DFT results

Crystal, Space group, System, Theory, Remark, Result
cubic Ir, Fm-3m, "freestanding [100]-oriented nanowire, 0.65 nm in diameter,, 9 atoms per unit cell, T = 300 K, transport along the wire axis", PBEsol + non-self-consistent spin-orbit coupling on rescaled r2SCAN geometries, "not checked against measurements; functionals differ widely on its moments; its moments gain little, and may vanish with more k-points", ballistic conductance G with a rigid -0.2 eV shift of the Fermi level 4.57 G₀; ballistic conductance G with a rigid -0.1 eV shift of the Fermi level 5.27 G₀; ballistic conductance G with a rigid +0.1 eV shift of the Fermi level 5.13 G₀; ballistic conductance G with a rigid +0.2 eV shift of the Fermi level 4.84 G₀
C2H5* ⟶ C2H4* + H* at the Si-terminated (011) facet of IrSi (lattice constants b < a < c), -, -, rev-vdW-DF2, -, length of the breaking C-H bond in the transition state 1.97 Å; TS imaginary mode frequency with a frozen slab (absolute value) 142 cm^-1; Bader charge on the adsorbate in the transition state (net) -0.25 e; zero-point energy contribution to the forward activation barrier -0.15 eV
"HNMe2 adsorbed on Si(111), with one H on each top Si atom", -, "adsorbed without dissociation, 0.87/nm²", rev-vdW-DF2//r2SCAN+rVV10, not checked against measurements, binding energy to the surface (negative if bound) -0.27 eV
single gas-phase pair of neutral He and O atoms, -, "state: lowest found, energy reference: free atoms", scalar-relativistic CCSD(T), not checked against measurements, V(r = 2 Å) 0.133 eV; V(r = 2.2 Å) 0.051 eV; V(r = 2.4 Å) 0.017 eV